Formula; Space group; System; Functional; Remark; Energy of formation [eV]
Al2NiTi; P4/mmm, No. 123; neutral titanium antisite on the nickel site, supercell size: 32 atoms, reference: pure elements; MACE-MPA-0 (machine-learned potential); -; 1.80
Nb4Sn3; I4/mmm; neutral Sn-on-Nb antisite (14-fold site), 35-atom cell, Nb-rich; MACE-MPA-0 (machine-learned potential); -; 1.92
SnAlAgSe4; Imma, No. 74; neutral aluminum antisite on the silver site, supercell size: 28 atoms, reference: pure elements; TPSS; doubtful: it includes the strain energy of another functional's geometry; -1.09
Mo3Ta4; R-3m, No. 166; neutral molybdenum antisite on the tantalum site (site 2 of 2), 28-atom supercell, Mo-rich conditions; optB88-vdW; doubtful: it includes the strain energy of another functional's geometry; -0.13
Ni9TiSb2; P4/mmm, No. 123; neutral titanium vacancy, supercell size: 48 atoms, reference: pure elements; DFT-PBEsol; -; 3.46
Ru2SrSiP; I4mm, No. 107; neutral phosphorus antisite on the ruthenium site, supercell size: 25 atoms, reference: pure elements; DFT-r2SCAN; -; 2.65
Pd5La2Si2; P4/mmm, No. 123; neutral palladium vacancy (12-fold site), supercell size: 36 atoms, reference: pure elements; BEEF-vdW; doubtful: it includes the strain energy of another functional's geometry; 1.52
SnSiO3; R-3, No. 148; neutral tin self-interstitial, supercell size: 30 atoms, reference: pure elements; DFT-r2SCAN; -; 2.55